Computed values

- ZrO2 + 12.5 at.% Sc (cation basis), orthorhombic Pbca, antipolar, with 3.12% of O sites empty to balance the dopant charge, 0% biaxial strain relative to the polar phase's (001) plane, lowest-energy orientation for this phase, one Zr28Sc4O62 SQS cell: DFT-PBEsol (remark: not checked against measurements) shortest edge of the pseudocubic cell 5.053 Å, middle edge of the pseudocubic cell 5.085 Å, longest edge of the pseudocubic cell 5.218 Å
- indium-doped wurtzite Zn0.67Mg0.33O (4.17% of the cation sites) with 2.08% compensating cation vacancies, no applied stress, one SQS realization with cell contents Zn29Mg16In2O48, uniformly poled (one domain): DFT-PBEsol (remark: the same calculation in r2SCAN+rVV10 missed its lab check; functionals disagree widely) piezoelectric constant d33 23.6 pm/V, piezoelectric constant d33,f of a clamped film (along c) 12.03 pm/V